crystal; symmetry; case; method; remark; result; measured
VRu₂Ir₂(010) surface; #15; -; r2SCAN meta-GGA; -; surface energy 2.98 J/m²; -
BaMgGa; P4/nmm; -; r2SCAN meta-GGA; -; net moment 0.00 μB per atom; -
HgZn₂Si₈P₂; #164; -; HSE06 hybrid DFT; -; calculated least direct gap 1.55 eV; -
Li₄Ca₃Si₂N₆; #15; -; r²SCAN+U ΔSCF, scaled to measurement; -; estimated energy of Ce³⁺'s lowest 4f-5d absorption 1.57 eV; -
W₄Mo₄Re₃Si₂₂; #12; -; r2SCAN meta-GGA; -; bulk modulus 231 GPa; -
AuGaO2; P42/mmc; (110) surface; r2SCAN meta-GGA; -; ionization potential 5.28 eV; -
Ti₂GeO₆; #141; -; HSE06 hybrid DFT; -; calculated band gap 3.87 eV; -
Ti3SbN; Pm-3m; (310) surface; r2SCAN meta-GGA; -; work function 3.52 eV; -
Pb₁₆HgZr₁₅O₄₈(01-12) surface; #146; -; r2SCAN meta-GGA; -; surface energy 0.83 J/m²; -
Cu3Au-type MgPt₃; -; -; r2SCAN meta-GGA; -; net moment 0.00 μB per atom; -
NaFePt₂; #62; -; r2SCAN meta-GGA; -; "largest atomic moment 3.33 μB; magnetisation 0.00 T; size of the spin polarisation at Fermi level 0.00 %; lead of parallel spins over the best other order -44 meV per magnetic atom"; -
HfZnGaAl(010) surface; #47; -; r2SCAN meta-GGA; -; surface energy 1.57 J/m²; -
Zr₃Ni₁₂In; #115; -; r2SCAN meta-GGA; -; energy of formation -0.37 eV per atom; -
Ta₃SnC₂(0001) surface; #194; -; r2SCAN meta-GGA; -; adsorption energy of whole H2O in r2SCAN -0.79 eV; -
Al₂O₃(011) surface; #33; -; r2SCAN meta-GGA; may be polar; surface energy 1.56 J/m²; Al2O3 (phase not stated): mean surface energy = 0.905 J/m² (face)
ThNiCu₂; #166; -; r2SCAN meta-GGA; -; "density 10.93 g/cm³; energy above competing phases 86 meV/atom; cohesive energy 4.76 eV/atom; states at Fermi level 0.71 per eV per atom"; -
CsBaSr2Mg7Al9N16; P1; -; r2SCAN meta-GGA; -; energy of formation -1.24 eV per atom; -
MnPtCd(013) surface; #44; -; r2SCAN meta-GGA; -; surface energy 1.23 J/m²; -
Zn3Si5C2N6; I-43m; -; r2SCAN meta-GGA; -; electronic permittivity by r2SCAN 5.22; -
CsBO₂(10-11) surface; #167; -; r2SCAN meta-GGA; -; surface energy 0.22 J/m²; -
Rb₂Th₄SbO₄(AsO₄)₅; #5; -; HSE06 hybrid DFT; -; calculated least direct gap 5.37 eV; -
Nd₃Si₆N₁₁; #100; -; HSEsol; 4f levels left out; calculated band gap 4.13 eV; -
Mg₅RhPd₅Pb(101) surface; #119; -; r2SCAN meta-GGA; -; surface energy 1.27 J/m²; -
AgAl₄(10-14) surface; #166; -; r2SCAN meta-GGA; -; work function 4.15 eV; -